Computed values

## initially bare monoclinic HfO2(-111), then modified (added HCl: 3.1 per nm²), recoil ejection of Cl from the surface, kick along the outward normal to the Cl atom, which has 1 Cl-Hf bond to the surface and is outermost, 1.31 nm² cell at 0 K, one trajectory after a recoil of 6.016 eV
r2SCAN molecular dynamics results
remark: the fragment may still share charge with the slab where its flight was stopped
Cl restoring force (t = 10.3 fs): 1.87 eV/Å
Cl restoring force (t = 19.3 fs): 1.68 eV/Å
Cl restoring force (t = 29.8 fs): 1.29 eV/Å
Cl restoring force (t = 41.8 fs): 0.95 eV/Å
Cl restoring force (t = 53.8 fs): 0.72 eV/Å

## slab of Si(100)-(2×1) with each dimer atom capped by one H and 1.7 caps per nm² subsequently exchanged for Cl, recoil ejection of Cl from the surface, single trajectory, topmost Cl bonded to 1 surface Si atom and given 5.013 eV of kinetic energy along the outward normal, 1.18 nm² supercell, T = 0 K
r2SCAN molecular dynamics results
Cl restoring force (t = 10.18 fs): 2.57 eV/Å
Cl restoring force (t = 22.52 fs): 2.29 eV/Å
Cl restoring force (t = 35.72 fs): 1.85 eV/Å
Cl restoring force (t = 55.52 fs): 1.05 eV/Å
Cl restoring force (t = 77.52 fs): 0.45 eV/Å

## surface obtained by adding 8.4 Cl atoms per nm² to bare Cu(110), recoil ejection of Cl from the surface, 4.011 eV primary knock-on atom Cl in the topmost position, 2 Cl–Cu bonds to the slab, directed along the normal toward vacuum, 0.72 nm² cell, 0 K, one simulation
r2SCAN molecular dynamics results
Cl restoring force (t = 13.13 fs): 2.22 eV/Å
Cl restoring force (t = 24.88 fs): 1.93 eV/Å
Cl restoring force (t = 42.28 fs): 1.28 eV/Å
Cl restoring force (t = 64.49 fs): 0.74 eV/Å